DFT results

Co3ZnSi5 in P3m1 by WC (remark: doubtful: it includes the strain energy of another functional's geometry) -> formation energy -0.4 eV per atom
CdZn2S3 in #119 by DFT (PBE) -> formation energy -0.8 eV per atom
AuCu3Sn4 in P-3m1, (10-10) surface, 10.8 Å film by DFT (PBE) (remark: doubtful) -> density of states within about 0.2 eV of the Fermi energy 0.450 states/eV per atom
(100)-oriented YTaO4 surface in #4, 10.2 Å thin film by MACE-MPA-0 (machine-learned potential) -> surface energy 0.9 J/m2